MnCoNi2 in #47; DFT-LDA; computed band gap 0.00 eV
Sr2HfNbO6 in #123; r²SCAN; average volume per atom 13.5 A^3/atom
Y2Se3 (yttrium sesquiselenide) in #164; CHGNet 0.3.0 (machine-learned potential); average volume per atom 26.6 A^3/atom
Mg4Zr4NiPd7 in Cm; SevenNet-0 (machine-learned potential) (remark: without LO-TO splitting); ω_max(Γ) 279 1/cm
TaW3Se6Te2 in #187; rev-vdW-DF2; average volume per atom 21.9 A^3/atom
CsHgN3O6 in #146, biaxially strained by -4.5% in the (0001) plane; r²SCAN (remark: doubtful: two programs disagree under PBEsol); effective mass of electrons 0.50 m_e
NdIrP in #109; r²SCAN; DOS within ~0.2 eV of E_F 0.587 states/eV per atom; spin polarization P close to the Fermi level 12.65 %; largest local spin magnetic moment μ_spin 2.763 μ_B
TiNbV2N4 in #123; r²SCAN (remark: doubtful: a missing or small moment may come from starting with too little spin, or none); formation energy per atom -1.35 eV per atom